[HSE06+D3(BJ)//r2SCAN+rVV10] a 6-atom Nb cluster on α-cristobalite SiO2(101) with 2.4 OSiMe3 and 2.4 OH per nm², lowest form found, unreacted with the surface (remark: the same calculation in r2SCAN+rVV10 missed its lab check; an atom lies within the surface; may include a change of the surface itself; rests on an intact structure that is metastable against reacting with the surface): Eb = [n E_adatom/slab − E_cluster/slab − (n − 1) E_slab]/n = 2.94 eV
[r2SCAN+rVV10] Pt_3/1T-PtSe₂ (monolayer), lowest total energy among the structures sampled, no cluster-surface reaction (remark: this method missed its lab check; rests on an intact structure that is metastable against reacting with the surface): Eb = [n E_adatom/slab − E_cluster/slab − (n − 1) E_slab]/n = 0.67 eV, energy to remove one atom from the cluster as an isolated adatom = 1.27 eV, energy per atom above the bulk-metal reference = 2.32 eV, mean adsorption energy per atom relative to free atoms (positive = exothermic) = 3.79 eV
[r2SCAN+rVV10] 2-atom Ru nanocluster on OH- and H-functionalized Si(100)-(2×1) (one of each per dimer, all OH along one edge of the row), putative global minimum, including any reaction with the surface (remark: this method missed its lab check; may include a change of the surface itself; an atom lies within the surface; the lowest form lies wholly beneath the top layer; it reacts with the surface, and a lower structure may well be missing): Eb = [n E_adatom/slab − E_cluster/slab − (n − 1) E_slab]/n = 0.38 eV, energy per atom above the bulk-metal reference = 0.53 eV, mean adsorption energy per atom relative to free atoms (positive = exothermic) = 6.14 eV
[r2SCAN+rVV10] supported cluster of 4 palladium atoms on bare β-Si₃N₄(0001), lowest total energy among the structures sampled, no cluster-surface reaction (remark: this method missed its lab check; a much lower form may have been missed; the surface is metastable, as it has a lower form): Eb = [n E_adatom/slab − E_cluster/slab − (n − 1) E_slab]/n = -0.04 eV, energy to remove one atom from the cluster as an isolated adatom = -0.38 eV, mean adsorption energy per atom relative to free atoms (positive = exothermic) = 4.30 eV, energy cost of dividing into two surface-bound clusters with 2 and 2 atoms = -0.32 eV